crystal & space group & case & method & remark & result \\
\hline
Zr$_2$AlFe$_7$Au$_2$ & P2$_1$ & middle pair & hybrid DFT (HSE06) & - & density of states within about 0.4 eV of the Fermi level 0.414 states/eV per atom; spin polarisation near the Fermi level -21.11 %; net spin moment of the cell 36.09 μB; largest spin moment on one atom 3.052 μB \\
SrZn2GeSi & I4mm & neutral Ge-on-Si antisite, 25-atom cell, from the pure elements & optB88-vdW & doubtful: it includes the strain energy of another functional's geometry & formation energy -0.10 eV \\
(010)-oriented MgCdZn$_2$Se$_4$ surface & Cm & 4.1 Å thick film & r²SCAN+D3(BJ)-ATM & - & ionization potential 6.20 eV \\
AgRa2ReS5O & I4mm & - & SCAN & doubtful: it includes the strain energy of another functional's geometry & formation energy -1.13 eV per atom \\